Computed values

According to DFT-r2SCAN, cubic TiAgNiAl (F-43m, No. 216) has a density of states within about 0.2 eV of the Fermi energy of 0.519 states/eV per atom, a Fermi-surface average of v<sub>F</sub> of 3.394 10⁵ m/s, an orientationally averaged unscreened plasma frequency of 3.351 eV and an orientation-averaged ρλ product of 16.07 10⁻¹⁶ Ω m². According to DFT-PBEsol, GaGe2Sb (I-42d) has a density of states within about 0.2 eV of the Fermi energy of 0.037 states/eV per atom, a Voigt–Reuss–Hill shear modulus of 34.20 GPa, a Young's modulus E in the Hill approximation of 85.20 GPa, a C11 of 87.94 GPa, a C12 of 40.54 GPa and a C13 of 38.99 GPa. According to rev-vdW-DF2, tetragonal Sc<sub>2</sub>Zr<sub>2</sub>Cu (I4/mmm, No. 139) has a density of states within about 0.2 eV of the Fermi energy of 1.319 states/eV per atom. At the vdW-DF level, tetragonal La<sub>2</sub>CoCuC (P4/mmm, No. 123) shows a density of states within about 0.2 eV of the Fermi energy of 0.561 states/eV per atom. At the HISS level, orthorhombic WMoIrCo (Pmmm, No. 47) (-1.2% biaxial strain parallel to (001)) shows a density of states within about 0.2 eV of the Fermi energy of 0.350 states/eV per atom, a Fermi-surface average of v<sub>F</sub> of 8.561 10⁵ m/s, an E(ε) − E(0) of 7.890 meV atom⁻¹ and an average in-plane stress (tensile positive) of -7.815 GPa. According to DFT-HSE06, tetragonal Sr<sub>2</sub>PtZnN (P4/mmm, No. 123) has a density of states within about 0.2 eV of the Fermi energy of 0.541 states/eV per atom, a Voigt–Reuss–Hill shear modulus of 29.50 GPa, a Young's modulus E in the Hill approximation of 76.34 GPa, a C11 of 91.77 GPa, a C12 of 13.49 GPa and a C13 of 49.78 GPa. According to vdW-DF2, cubic BeSiB (F-43m, No. 216) (constrained to the BeAlB lattice) has a density of states within about 0.2 eV of the Fermi energy of 0.382 states/eV per atom, a Fermi-surface average of v<sub>F</sub> of 9.003 10⁵ m/s, an orientationally averaged unscreened plasma frequency of 9.204 eV and an orientation-averaged ρλ product of 5.670 10⁻¹⁶ Ω m². At the HSE06+D3(BJ) level, trigonal HfSeTe (P3m1, No. 156) (ε_[11-20] = +1.2%, uniaxial) shows a density of states within about 0.2 eV of the Fermi energy of 0.144 states/eV per atom, an E(ε) − E(0) of 0.881 meV atom⁻¹ and an axial stress under uniaxial loading (tensile positive) of 1.082 GPa. At the mBEEF level, TaNiCuAl (F-43m) shows a density of states within about 0.2 eV of the Fermi energy of 0.436 states/eV per atom and a Fermi-surface average of v<sub>F</sub> of 4.772 10⁵ m/s. At the DFT-HSE06 level, VCrIr3Mn3 (P-6m2) (-1% uniaxial strain along [11-20]) (remark: doubtful: the cells may differ in a second way, such as a distortion that only some of them made, so their differences needn't come from the stated change) shows a density of states within about 0.2 eV of the Fermi energy of 0.635 states/eV per atom, an E(ε) − E(0) of -27.41 meV atom⁻¹ and an axial stress under uniaxial loading (tensile positive) of 1.706 GPa. According to DFT-r2SCAN, TaTiMo2Si4 (Pm) has a density of states within about 0.2 eV of the Fermi energy of 0.445 states/eV per atom. At the DFT-r2SCAN level, tetragonal HfPt<sub>2</sub>Zn (P4/mmm, No. 123) shows a density of states within about 0.2 eV of the Fermi energy of 0.510 states/eV per atom, an orientationally averaged unscreened plasma frequency of 5.012 eV, an ab-plane unscreened plasma frequency of 2.556 eV, an unscreened plasma frequency along c of 7.892 eV, an orientation-averaged ρλ product of 12.98 10⁻¹⁶ Ω m² and an ab-plane ρ × λ of 42.61 10⁻¹⁶ Ω m². According to MS2, LaSc3S4 (Pm-3m) (+0.75% biaxial strain in the (001) plane) has a density of states within about 0.2 eV of the Fermi energy of 0.577 states/eV per atom. At the HISS level, cubic AuNi<sub>3</sub> (Pm-3m, No. 221) shows a density of states within about 0.2 eV of the Fermi energy of 0.670 states/eV per atom, a spin polarisation near the Fermi level of -62.04 %, a Voigt–Reuss–Hill shear modulus of 150.7 GPa, a Young's modulus E in the Hill approximation of 342.9 GPa, a C11 of 349.1 GPa and a C12 of 61.93 GPa. At the DFT (LDA) level, cubic MgNiSb (F-43m, No. 216) (constrained to the InNiSb lattice) shows a density of states within about 0.2 eV of the Fermi energy of 0.512 states/eV per atom, a Fermi-surface average of v<sub>F</sub> of 6.466 10⁵ m/s and a highest spin magnetic moment among all atomic sites of 0.000 μ_B. According to DFT-HSE06, tetragonal Rh<sub>4</sub>IrAl<sub>5</sub> (P4/mmm, No. 123) has a density of states within about 0.2 eV of the Fermi energy of 0.158 states/eV per atom.